DFT results

- amorphous HfO2 with 6.7 OH per nm², inhibitor layer of CF3C2H4SH (bound by CF3C2H4SH + OH* → C3H4SF3* + H2O), 1.19 nm² cell: optB88-vdW//r2SCAN+rVV10 (remark: r2SCAN+rVV10 missed its lab check on layers' densities and losses; one patch of a glass that a learned potential made) saturation coverage (until sites run out or further molecules gain over 0.5 eV less than the first) 3.3 molecules per nm²
- bare TiN(100) slab, reaction Hf(MeCp)2Me2 → C14H19Hf* + H* (by C-H scission, with the H going to the surface's N; Hf(MeCp)2Me2 = dimethylbis(methylcyclopentadienyl)hafnium), 1.78 nm² periodic slab model: r2SCAN+rVV10 (remark: this method missed its lab check on barriers) activation barrier (from the adsorbed state) 1.13 eV, transition-state energy (relative to the separated reactants) -0.09 eV
- amorphous SiO<sub>2</sub> with 4.1 OH per 100 Å² of surface, reaction C4H11O2Si* + H2O → C4H12O3Si + H* at a full inhibitor layer of butyltrihydroxysilane (bound by Si(nBu)(OH)3 + H* → SiC4H11O2* + H2O; 2.8 per nm²), supercell area 1.45 nm², p<sub>gas</sub> = 10 Pa: transition-state theory on HSE06-D3(BJ)//r2SCAN+rVV10 (remark: r2SCAN+rVV10 missed its lab check on layers' densities and losses; one patch of a glass that a learned potential made; the slab has a lower form) log10 of the net rate per site in s⁻¹, ignoring competing reactions (150 °C) -12.0, log10 of the net rate per site in s⁻¹, ignoring competing reactions (250 °C) -9.7, log10 of the net rate per site in s⁻¹, ignoring competing reactions (350 °C) -8.2, log10 of the net rate per site in s⁻¹, ignoring competing reactions (450 °C) -7.1
- Cu(111) (clean surface), HfCl4 adsorbed on a full inhibitor layer of p-toluidine (bound by toluidine → C7H8N* + ½ H2; 4.0 per nm²), supercell area 1.48 nm², p<sub>gas</sub> = 10 Pa: transition-state theory on rev-vdW-DF2//r2SCAN+rVV10 (remark: not checked against measurements; with estimated vibrations) log10 of the equilibrium fractional coverage by the intact molecule, ignoring reactions (250 °C) -10.5
- bare c-TaN(100) (distorted), reaction C2H3O2* → CH3* + CO2 at a full inhibitor layer of acetic acid (bound by AcOH → C2H3O2* + ½ H2; 5.2 per nm²), 1.54 nm² periodic slab model: transition-state theory on r2SCAN+rVV10 (remark: this method missed its lab check on layers' densities and losses; a higher saddle may lie on the way; a structure isn't fully relaxed; faster ways of decomposing weren't searched; the ideal slab's distortion is peculiar to this cell; with estimated vibrations) log10 of the net rate per site in s⁻¹, ignoring competing reactions (150 °C) -19.0, log10 of the net rate per site in s⁻¹, ignoring competing reactions (250 °C) -12.8, log10 of the net rate per site in s⁻¹, ignoring competing reactions (350 °C) -8.5, log10 of the net rate per site in s⁻¹, ignoring competing reactions (450 °C) -5.5
- Mo(110) (clean surface), reaction [C4H9S]* + MoF6 → F* + [C4H9S]MoF5* at a full inhibitor layer of butanethiol (bound by BuSH → C4H9S* + ½ H2; 5.9 per nm²), 1.54 nm² periodic slab model: rev-vdW-DF2//r2SCAN+rVV10 (remark: not checked against measurements) reaction energy (from the separated reactants to the adsorbed products) -0.75 eV, reaction energy (from the separated reactants to the separated products) 1.98 eV
- W(110) (clean surface), reaction Ru(EtCp)2 → Ru(EtCp)* + EtCp* (Ru(EtCp)2 = bis(ethylcyclopentadienyl)ruthenium) at a full inhibitor layer of aniline (bound by aniline → C6H6N* + ½ H2; 2.7 per nm²), supercell area 1.48 nm², p<sub>gas</sub> = 10 Pa: transition-state theory on r2SCAN+rVV10 (remark: not checked against measurements; a structure isn't fully relaxed; from a constrained structure, not a true saddle; with estimated vibrations) log10 of the prefactor of the reaction from the adsorbed state in s⁻¹ (250 °C) 12.6, log10 of the rate constant of the reaction from the adsorbed state in s⁻¹ (250 °C) -33.3
- native oxide of molybdenum, modeled as amorphous MoO<sub>3</sub> with 4.1 OH per nm², reaction C4H12NOSi* + H2O → C4H13NOSi + OH* at a full inhibitor layer of bis(dimethylamino)dimethylsilane (bound by SiMe2(NMe2)2 + H* → SiC4H12N* + C2H7N; 2.0 per nm²), supercell area 1.46 nm², p<sub>gas</sub> = 10 Pa: transition-state theory on rev-vdW-DF2//r2SCAN+rVV10 (remark: r2SCAN+rVV10 missed its lab check on layers' densities and losses; from a constrained structure, not a true saddle; one patch of a glass that a learned potential made; with estimated vibrations) log10 of the rate constant of the reaction from the adsorbed state in s⁻¹ (250 °C) 2.3
- Ru(0001) (clean surface), reaction Cu(hfac)2 → Cu(hfac)* + hfac* (Cu(hfac)2 = bis(hexafluoroacetylacetonato)copper), 1.57 nm² periodic slab model: r2SCAN+rVV10 (remark: this method missed its lab check on barriers; a higher saddle may lie on the way; an unconfirmed saddle; crowded by its periodic images; the adsorbed molecule has a nearly broken bond) activation barrier (from the adsorbed state) 1.01 eV
- bare Rh(111), HfCl4 adsorbed on a full inhibitor layer of aniline (bound by aniline → C6H6N* + ½ H2; 3.0 per nm²), less one molecule per cell,, 0.99 nm² cell, gas at 10 Pa: transition-state theory on r2SCAN+rVV10 (remark: not checked against measurements; r2SCAN+rVV10's magnetism here may be an artefact; the inhibitors move aside, over an unknown barrier; with estimated vibrations) log10 of the equilibrium fractional coverage by the intact molecule, ignoring reactions (250 °C) 0.0
- OH-terminated wz-CoO(0001), 5.7 bridge-bonded OH per nm², a model for cobalt's native oxide, reaction O-[C6H11]* + Hf(NMe2)4 → O-Hf(NMe2)3* + [C6H11]NMe2* (Hf(NMe2)4 = tetrakis(dimethylamido)hafnium) at a full inhibitor layer of 3-hexyne (bound by hexyne + H* → C6H11*; 2.8 per nm²), 1.40 nm² periodic slab model: HSE06-D3(BJ)//r2SCAN+rVV10 (remark: not checked against measurements; from a constrained structure, not a true saddle; other bonds change too) transition-state energy (relative to the separated reactants) 3.52 eV, activation barrier (from the adsorbed state) 4.13 eV